Calculated properties

crystal, case, theory, remark, "minimum segregation energy over all sites, relative to a substitutional site in bulk Ru (negative if bound) [eV]"
W at the (21-31) twin boundary in hcp Ru, one solute atom per 0.93 nm², DFT (r2SCAN), this method missed its lab check, -0.24